crystal; system; method; remark; result; measured
wurtzite CdSe; La-on-Cd substitution (LaCd); DD-RSH-CAM + a hydrogenic model with r²SCAN's band mass; "spin-orbit coupling matters here, and is left out; less sure for a partly filled d or f shell; this method missed its lab check"; "(+/0) defect level above the top of the valence band 2.09 eV; (+/0) defect level below the bottom of the conduction band 0.02 eV"; -
InP; Zn-on-In substitution (ZnIn); HSE06 + a hydrogenic model with r²SCAN's band mass; not checked against measurements; "(0/−) defect level above the top of the valence band 0.04 eV; (0/−) defect level below the bottom of the conduction band 1.37 eV"; InP (F-43m): defect level above the valence band 46.6 meV (for Zn, acceptor), defect level above the valence band 46.4 meV (for Zn, acceptor, In site)